DFT results

formula	case	functional	remark	heat of reaction ΔH at 298 K [kJ/mol]
gas-phase abstraction Ir(EtCp)(CO)2 + OH → Ir(cyclo[C(CH2CH2)CHCHCHCH])(CO)2 + H2O	-	PW6B95-D3(BJ)//ωB97X-D3(BJ)	the same calculation in ωB97M-V missed its lab check on transition metals' reaction enthalpies	-65.2
the gas-phase abstraction Ni(tmeda)Cl2 + OH → Ni(CH3N(CH2)CH2CH2N(CH3)CH3)Cl2 + H2O	tmeda: tetramethylethylenediamine	PBE0-D3(BJ)//ωB97X-D3(BJ)	the same calculation in ωB97M-V missed its lab check on transition metals' reaction enthalpies; spin-contaminated	-146.6
gas-phase ligand exchange MoCp2Cl2 + BH3 → MoHCp2Cl + BH2Cl	-	PW6B95-D3(BJ)//ωB97X-D3(BJ)	not checked against measurements	-50.5
gas-phase ligand-exchange reaction RhCl3 + BBr3 → RhBrCl2 + BBr2Cl	-	PBE0-D3(BJ)//ωB97X-D3(BJ)	not checked against measurements; a ground state's spin is unsure	-36.2